At the MACE-MPA-0 (machine-learned potential) level, trigonal W2Ta2S3Te4Se (space group P3m1) (remark: doubtful: it includes the strain energy of another functional's geometry) shows a ΔH_mix relative to W2Ta2S3Se5 (P3m1) and W2Ta2S3Te5 (P3m1) of 12.84 meV atom⁻¹.